Simulation summary

According to DFT-r2SCAN, the Si$_\text{B}$–H$_\text{i}$ pair in cubic BAs (charge 0, C3v symmetry, local vibrational mode: the 2nd highest of 4, a bend or wag of H across its bond to Si, 2-fold degenerate) has a harmonic wavenumber of 1097 cm-1, a harmonic wavenumber (64-site cell, one k-point) of 1109 cm-1 and a harmonic wavenumber (D in place of the defect's H) of 783 cm-1.
According to harmonic transition-state theory on r2SCAN+rVV10//rev-vdW-DF2, the reaction Ru(cod)(CO)3* → Ru(cyclo[CCH2CH2CHCHCH2CH2CH])(CO)3* + H* on Ru(0001) precovered with 7.5 NH per nm² (1.59 nm² cell, cod: 1,5-cyclooctadiene) (remark: the same calculation in rev-vdW-DF2 missed its lab check on clean surfaces' barriers; the layer has a lower arrangement that the search missed; the barrier may be too high, as the path starts above the reactants' lowest state; the saddle has no imaginary mode on a rigid slab; may be too fast, as any rise to the separated fragments isn't counted) has a log10 of the reaction probability per collision from the gas (300 °C, if the layer doesn't block it) of 0.0.
According to DFT-r2SCAN, Ga on Al's site next to La on Al's site in alpha-Al2O3 in R-3c (in its lowest form at each charge) (remark: not checked against measurements) has a lowest principal value of the elastic dipole (positive if it expands the crystal) (charge -2, Fermi level at the valence band top) of 21.5 eV, a middle principal value of the elastic dipole (positive if it expands the crystal) (charge -2, Fermi level at the valence band top) of 62.8 eV and a highest principal value of the elastic dipole (positive if it expands the crystal) (charge -2, Fermi level at the valence band top) of 73.0 eV.
According to DFT-HSE06, interstitial oxygen near the Si$_{4}$O$_{5}$N$_{2}$/Si(001) heterointerface (host a-Si$_{4}$O$_{5}$N$_{2}$, depth from interface 1: 0.1 Å, bonded neighbors: 2 Si at q = 0, 2 Si at q = -2) (remark: one site in one model; one charge is only metastable; its rebonding leaves an atom further out short of a bond; this method missed its lab check; includes rebonding) has a mass-weighted displacement ΔQ between the charge states (0/-2) of 13.8 amu^½ Å.
According to DLPNO-CCSD(T)/CBS//B3LYP-D4 plus ωB97M-V/SMD solvation, the aqueous cleavage of the Si-Si bond of SiH2(NH2)-SiH3 (a cluster model of silicon-rich nitride) by F⁻ (associative pathway, 3 additional explicit waters, etchant concentration 1 mol/L) (remark: this method missed its lab check) has a Gibbs energy of the third intermediate relative to the separated reactants (adduct, 25 °C) of 29.6 kJ/mol, a Gibbs energy of the fourth transition state relative to the separated reactants (Si-Si breaks, 25 °C) of 51.9 kJ/mol, a Gibbs energy of the fourth intermediate relative to the separated reactants (with the bond broken and a new group on the center, 25 °C) of 8.2 kJ/mol, a Gibbs energy of the fifth transition state relative to the separated reactants (H transfer, 25 °C) of 18.9 kJ/mol and a Gibbs energy of the product complex relative to the separated reactants (25 °C) of -73.7 kJ/mol.
According to DD-r2SCAN, the point defect B$_\text{Si}$ in β-SiC (total spin moment of 1 μB in the 0 charge state and 0 μB in the -1 charge state) (remark: from an extrapolated curve; such barriers missed their lab check, and real ones can be far lower) has a Marcus capture barrier (electron capture at charge 0) of 0.25 eV, a classical capture barrier from the configuration-coordinate curves (hole capture at charge -1) of 0.01 eV and a Marcus capture barrier (hole capture at charge -1) of 0.03 eV.
At the DFT-r2SCAN level, I at a vacancy trap on the Ti sublattice of TiC in Fm$\bar{3}$m, #225 (relative to the defect-free crystal, I adjacent to 6 C, HI as I source and H$_{2}$ as by-product, pure Ti as reservoir for the removed Ti) (remark: not checked against measurements) shows a solution energy (without zero-point energy) of 10.40 eV and a solution energy (with zero-point energy) of 10.42 eV.
According to optB88-vdW//rev-vdW-DF2, SiH$_{3}$N(CH$_{3}$)$_{2}$ adsorbed on (111)-oriented, Ni/Si-terminated NiSi after prior adsorption of 3.5 N(CH$_{3}$)$_{2}$ per nm² (1.16 nm² surface supercell) (remark: the same calculation in rev-vdW-DF2 missed its lab check on clean surfaces; an adsorbed state may be short-lived) has an adsorption energy (negative if bound) of -0.53 eV.